First-principles data

* Ba<sub>3</sub>SnNb<sub>2</sub>O<sub>9</sub> (P-3m1, trigonal): PBEsol (remark: doubtful) CBM effective mass 1.04 mₑ
* CdMg<sub>5</sub>Te<sub>6</sub> (C2, monoclinic), -1% uniaxial strain parallel to [010]: LDA (remark: doubtful) CBM effective mass 0.44 mₑ
* CsKTeCl6 (F-43m), +2% uniaxial strain along [110]: PBEsol (remark: doubtful) CBM effective mass 0.67 mₑ
* SnSiO4 (C2), +2.4% biaxial strain in the (010) plane: mBJ CBM effective mass 0.89 mₑ